Relaxed structures from a DFT study of the etch step (*Ge)(*Si)(*SiH)GeH + HF(g) → (*Si)(*SiH)GeHF + *GeH (HF breaking the Ge-Ge back bond) on Si0.5Ge0.5(100)-(2×1), with one H on each dimer atom

They can include metastable forms, forms that only their symmetry keeps from distorting, and reference structures, such as a clean host or a free molecule. Many lattices were held, and may come from another functional. Learned potentials proposed many of the starting structures, and made any amorphous part.

A slab (1 F, 28 Ge, 25 H and 28 Si atoms), relaxed in r2SCAN+rVV10 with the first 32 atoms held:
82
Lattice="11.0667 0 0 0 11.0667 0 0 0 25" pbc="T T F"
H 3.598 0.842 6.015
H 9.121 0.841 6.005
H 4.704 1.916 6.021
H 10.257 1.954 6.036
H 0.807 3.582 6.037
H 6.372 3.599 6.016
H 1.93 4.685 6.029
H 7.483 4.721 6.046
H 9.133 6.326 6.044
H 3.584 6.371 6
H 4.724 7.489 6.036
H 10.237 7.505 6.044
H 0.831 9.102 6.049
H 6.342 9.119 6.042
H 1.928 10.234 6.016
H 7.467 10.225 6.018
Ge 2.767 0 6.959
Ge 8.3 0 6.959
Si 0 2.767 6.959
Ge 5.533 2.767 6.959
Ge 2.767 5.533 6.959
Si 8.3 5.533 6.959
Si 0 8.3 6.959
Si 5.533 8.3 6.959
Si 1.383 1.383 8.343
Ge 6.917 1.383 8.343
Si 4.15 4.15 8.343
Ge 9.683 4.15 8.343
Si 1.383 6.917 8.343
Si 6.917 6.917 8.343
Ge 4.15 9.683 8.343
Ge 9.683 9.683 8.343
Si 2.724 2.806 9.675
Si 0.055 5.511 9.706
Ge 5.534 5.534 9.728
Ge 2.754 8.278 9.747
Si 8.255 8.301 9.689
Si 5.548 11.048 9.72
Ge 11.063 0.048 9.763
Ge 8.331 2.743 9.794
Ge 4.116 1.386 10.996
Ge 9.663 6.896 10.991
Si 1.369 4.124 11.138
Si 6.93 4.163 11.073
Si 1.397 9.706 11.061
Si 9.716 1.4 11.237
Ge 4.161 6.916 11.231
Ge 6.904 9.664 11.176
Ge 5.525 2.783 12.386
Si 8.276 5.542 12.369
Ge 11.046 8.331 12.364
Si 2.768 11.052 12.366
Si 0.044 2.758 12.585
Ge 2.733 5.481 12.629
Ge 8.338 11.061 12.644
Si 5.536 8.302 12.654
Si 1.463 1.283 13.831
Si 4.081 9.772 13.847
Ge 6.824 1.434 13.946
Ge 9.629 4.223 13.859
Si 6.984 6.831 13.859
Ge 1.295 6.999 13.916
Si 9.781 9.615 13.923
Ge 4.218 4.076 13.988
Si 4.992 0.445 15.126
Si 6.063 5.081 15.143
Si 10.521 6.063 15.107
Ge 8.79 7.792 15.133
Ge 2.264 8.878 15.134
Si 0.511 10.594 15.08
Ge 3.256 2.167 15.174
Ge 7.773 3.32 15.18
H 5.349 0.022 16.511
H 5.735 5.499 16.536
H 10.883 5.667 16.515
H 0.166 11.006 16.473
H 2.82 2.484 16.619
H 8.197 2.975 16.627
F 2.553 5.402 16.645
H 1.632 5.543 16.627
H 8.381 8.145 16.58
H 2.655 8.525 16.579

A slab (1 F, 28 Ge, 25 H and 28 Si atoms), relaxed in r2SCAN+rVV10 with the first 32 atoms held:
82
Lattice="11.0667 0 0 0 11.0667 0 0 0 25" pbc="T T F"
H 3.598 0.842 6.015
H 9.121 0.841 6.005
H 4.704 1.916 6.021
H 10.257 1.954 6.036
H 0.807 3.582 6.037
H 6.372 3.599 6.016
H 1.93 4.685 6.029
H 7.483 4.721 6.046
H 9.133 6.326 6.044
H 3.584 6.371 6
H 4.724 7.489 6.036
H 10.237 7.505 6.044
H 0.831 9.102 6.049
H 6.342 9.119 6.042
H 1.928 10.234 6.016
H 7.467 10.225 6.018
Ge 2.767 0 6.959
Ge 8.3 0 6.959
Si 0 2.767 6.959
Ge 5.533 2.767 6.959
Ge 2.767 5.533 6.959
Si 8.3 5.533 6.959
Si 0 8.3 6.959
Si 5.533 8.3 6.959
Si 1.383 1.383 8.343
Ge 6.917 1.383 8.343
Si 4.15 4.15 8.343
Ge 9.683 4.15 8.343
Si 1.383 6.917 8.343
Si 6.917 6.917 8.343
Ge 4.15 9.683 8.343
Ge 9.683 9.683 8.343
Si 2.723 2.808 9.674
Si 0.055 5.512 9.705
Ge 5.531 5.535 9.729
Ge 2.751 8.281 9.746
Si 8.258 8.3 9.689
Si 5.551 11.046 9.718
Ge 11.065 0.046 9.767
Ge 8.332 2.741 9.794
Ge 4.118 1.385 10.989
Ge 9.666 6.896 10.991
Si 1.366 4.124 11.137
Si 6.934 4.167 11.069
Si 1.394 9.701 11.069
Si 9.715 1.398 11.24
Ge 4.157 6.921 11.232
Ge 6.908 9.666 11.175
Ge 5.535 2.776 12.374
Si 8.277 5.544 12.367
Ge 11.048 8.322 12.379
Si 2.768 11.056 12.363
Si 0.036 2.766 12.585
Ge 2.724 5.489 12.625
Ge 8.342 11.055 12.649
Si 5.544 8.301 12.65
Si 1.458 1.288 13.823
Si 4.098 9.784 13.839
Ge 6.829 1.438 13.946
Ge 9.635 4.242 13.863
Si 6.994 6.84 13.858
Ge 1.274 6.971 13.946
Si 9.776 9.603 13.937
Ge 4.225 4.078 13.96
Si 4.994 0.458 15.127
Si 6.065 5.083 15.125
Ge 2.264 8.886 15.091
Si 0.505 10.602 15.076
Ge 3.254 2.177 15.157
Ge 7.777 3.326 15.172
Si 10.518 6.046 15.17
Ge 8.794 7.78 15.157
H 5.342 0.034 16.515
H 5.72 5.495 16.517
H 0.192 11.012 16.475
H 2.819 2.517 16.6
H 8.186 2.983 16.623
H 10.863 5.612 16.551
H 8.35 8.154 16.585
H 2.66 8.557 16.563
H 1.084 8.361 17.412
F 0.186 8.231 17.626

A slab (1 F, 28 Ge, 25 H and 28 Si atoms), relaxed in r2SCAN+rVV10 with the first 32 atoms held:
82
Lattice="11.0667 0 0 0 11.0667 0 0 0 25" pbc="T T F"
H 3.598 0.842 6.015
H 9.121 0.841 6.005
H 4.704 1.916 6.021
H 10.257 1.954 6.036
H 0.807 3.582 6.037
H 6.372 3.599 6.016
H 1.93 4.685 6.029
H 7.483 4.721 6.046
H 9.133 6.326 6.044
H 3.584 6.371 6
H 4.724 7.489 6.036
H 10.237 7.505 6.044
H 0.831 9.102 6.049
H 6.342 9.119 6.042
H 1.928 10.234 6.016
H 7.467 10.225 6.018
Ge 2.767 0 6.959
Ge 8.3 0 6.959
Si 0 2.767 6.959
Ge 5.533 2.767 6.959
Ge 2.767 5.533 6.959
Si 8.3 5.533 6.959
Si 0 8.3 6.959
Si 5.533 8.3 6.959
Si 1.383 1.383 8.343
Ge 6.917 1.383 8.343
Si 4.15 4.15 8.343
Ge 9.683 4.15 8.343
Si 1.383 6.917 8.343
Si 6.917 6.917 8.343
Ge 4.15 9.683 8.343
Ge 9.683 9.683 8.343
Si 2.724 2.807 9.674
Si 0.055 5.511 9.706
Ge 5.533 5.533 9.729
Ge 2.753 8.28 9.745
Si 8.258 8.3 9.689
Si 5.551 11.046 9.719
Ge 11.064 0.047 9.766
Ge 8.333 2.742 9.794
Ge 4.117 1.385 10.99
Ge 9.666 6.896 10.991
Si 1.367 4.123 11.138
Si 6.935 4.166 11.072
Si 1.396 9.703 11.065
Si 9.717 1.401 11.241
Ge 4.16 6.92 11.231
Ge 6.908 9.665 11.175
Ge 5.534 2.774 12.377
Si 8.279 5.544 12.369
Ge 11.05 8.325 12.372
Si 2.767 11.056 12.364
Si 0.039 2.764 12.59
Ge 2.729 5.486 12.625
Ge 8.342 11.058 12.647
Si 5.542 8.303 12.651
Si 1.461 1.285 13.83
Si 4.092 9.781 13.84
Ge 6.828 1.436 13.948
Ge 9.634 4.24 13.868
Si 6.991 6.838 13.858
Ge 1.278 6.974 13.936
Si 9.781 9.608 13.929
Ge 4.225 4.075 13.965
Si 4.994 0.453 15.129
Si 6.067 5.08 15.128
Ge 8.795 7.787 15.146
Ge 2.261 8.88 15.1
Si 0.503 10.602 15.086
Ge 3.256 2.175 15.164
Ge 7.778 3.323 15.179
Si 10.522 6.053 15.159
H 5.343 0.026 16.515
H 5.724 5.495 16.519
H 2.696 8.513 16.548
H 0.174 11.005 16.482
H 2.821 2.515 16.606
H 8.188 2.98 16.628
H 10.873 5.654 16.552
H 8.364 8.161 16.579
H 1.86 9.19 17.884
F 1.43 9.536 18.632

A slab (1 F, 28 Ge, 25 H and 28 Si atoms), relaxed in r2SCAN+rVV10 with the first 32 atoms held:
82
Lattice="11.0667 0 0 0 11.0667 0 0 0 25" pbc="T T F"
H 3.598 0.842 6.015
H 9.121 0.841 6.005
H 4.704 1.916 6.021
H 10.257 1.954 6.036
H 0.807 3.582 6.037
H 6.372 3.599 6.016
H 1.93 4.685 6.029
H 7.483 4.721 6.046
H 9.133 6.326 6.044
H 3.584 6.371 6
H 4.724 7.489 6.036
H 10.237 7.505 6.044
H 0.831 9.102 6.049
H 6.342 9.119 6.042
H 1.928 10.234 6.016
H 7.467 10.225 6.018
Ge 2.767 0 6.959
Ge 8.3 0 6.959
Si 0 2.767 6.959
Ge 5.533 2.767 6.959
Ge 2.767 5.533 6.959
Si 8.3 5.533 6.959
Si 0 8.3 6.959
Si 5.533 8.3 6.959
Si 1.383 1.383 8.343
Ge 6.917 1.383 8.343
Si 4.15 4.15 8.343
Ge 9.683 4.15 8.343
Si 1.383 6.917 8.343
Si 6.917 6.917 8.343
Ge 4.15 9.683 8.343
Ge 9.683 9.683 8.343
Si 2.723 2.807 9.674
Si 0.054 5.512 9.705
Ge 5.532 5.535 9.729
Ge 2.753 8.279 9.746
Si 8.257 8.3 9.688
Si 5.551 11.046 9.718
Ge 11.065 0.045 9.766
Ge 8.332 2.742 9.793
Ge 4.118 1.385 10.989
Ge 9.665 6.898 10.991
Si 1.366 4.124 11.136
Si 6.934 4.167 11.071
Si 1.396 9.701 11.068
Si 9.716 1.399 11.239
Ge 4.16 6.921 11.232
Ge 6.908 9.665 11.175
Ge 5.534 2.777 12.376
Si 8.277 5.546 12.368
Ge 11.048 8.323 12.376
Si 2.769 11.056 12.363
Si 0.036 2.765 12.585
Ge 2.726 5.488 12.623
Ge 8.341 11.057 12.647
Si 5.545 8.302 12.652
Si 1.458 1.288 13.824
Si 4.098 9.784 13.841
Ge 6.829 1.437 13.946
Ge 9.632 4.24 13.861
Si 6.996 6.841 13.861
Ge 1.275 6.971 13.94
Si 9.777 9.605 13.934
Ge 4.225 4.079 13.963
Si 4.994 0.459 15.128
Si 6.067 5.082 15.126
Ge 2.262 8.885 15.091
Si 0.505 10.603 15.077
Ge 3.253 2.179 15.158
Ge 7.779 3.324 15.175
Si 10.52 6.044 15.164
Ge 8.8 7.781 15.158
H 5.342 0.035 16.516
H 5.723 5.493 16.519
H 10.866 5.618 16.547
H 0.19 11.008 16.476
H 2.817 2.517 16.601
H 8.19 2.981 16.625
H 8.36 8.154 16.587
H 2.66 8.56 16.563
H 1.152 8.378 17.508
F 0.255 8.264 17.732

A slab (1 F, 28 Ge, 25 H and 28 Si atoms), relaxed in r2SCAN+rVV10 with the first 32 atoms held:
82
Lattice="11.0667 0 0 0 11.0667 0 0 0 25" pbc="T T F"
H 3.598 0.842 6.015
H 9.121 0.841 6.006
H 4.704 1.916 6.021
H 10.257 1.954 6.036
H 0.807 3.582 6.037
H 6.372 3.599 6.017
H 1.93 4.685 6.029
H 7.483 4.721 6.046
H 9.133 6.326 6.044
H 3.584 6.371 6
H 4.724 7.488 6.036
H 10.237 7.505 6.044
H 0.831 9.102 6.049
H 6.342 9.119 6.042
H 1.928 10.234 6.017
H 7.467 10.225 6.018
Ge 2.767 0 6.959
Ge 8.3 0 6.959
Si 0 2.767 6.959
Ge 5.533 2.767 6.959
Ge 2.767 5.533 6.959
Si 8.3 5.533 6.959
Si 0 8.3 6.959
Si 5.533 8.3 6.959
Si 1.383 1.383 8.343
Ge 6.917 1.383 8.343
Si 4.15 4.15 8.343
Ge 9.683 4.15 8.343
Si 1.383 6.917 8.343
Si 6.917 6.917 8.343
Ge 4.15 9.683 8.343
Ge 9.683 9.683 8.343
Si 2.736 2.775 9.658
Si 0.046 5.524 9.696
Ge 5.531 5.549 9.724
Ge 2.757 8.282 9.749
Si 8.244 8.305 9.706
Si 5.545 11.044 9.729
Ge 0.003 0.048 9.766
Ge 8.332 2.744 9.791
Ge 4.114 1.368 11.021
Ge 9.677 6.922 11.006
Si 1.356 4.084 11.061
Si 6.942 4.186 11.056
Si 1.417 9.72 11.068
Si 9.711 1.393 11.234
Ge 4.155 6.922 11.242
Ge 6.868 9.657 11.214
Ge 5.555 2.787 12.355
Si 8.275 5.57 12.368
Ge 0.027 8.347 12.383
Si 2.752 11.053 12.428
Ge 2.724 5.396 12.515
Si 0.023 2.795 12.551
Ge 8.348 11.045 12.646
Si 5.484 8.307 12.737
Si 1.443 1.368 13.818
Ge 1.29 6.844 13.803
Ge 6.874 1.478 13.918
Ge 4.246 4.098 13.927
Ge 9.638 4.265 13.853
Si 7.004 6.857 13.88
Si 9.81 9.614 13.938
Si 4.049 9.826 13.986
H 2.356 7.666 14.524
Si 5.055 0.543 15.114
Ge 3.273 2.231 15.148
Si 6.073 5.093 15.126
Si 10.573 6.044 15.148
Si 0.348 10.837 15.143
Ge 7.798 3.348 15.168
Ge 8.843 7.779 15.154
Ge 2.382 9.694 15.815
H 10.848 0.373 16.386
H 5.419 0.168 16.511
H 5.705 5.485 16.516
H 10.946 5.628 16.527
H 2.842 2.58 16.589
H 8.206 2.987 16.613
H 8.427 8.148 16.594
F 2.039 8.191 16.687
H 2.991 10.509 16.98
